First-principles data

| formula | space group | system | functional | B Bader charge q (ground state) [e] | change in B Bader charge relative to the perfect crystal [e] |
|---|---|---|---|---|---|
| BN (boron nitride) | F-43m | Va(N)–Si(B) center, charge -2, atom: B with 3 N at 1.57 to 1.62 Å and 1 Si at 1.94 Å, 1.9 Å from the defect | r2SCAN | 0.90 | -1.29 |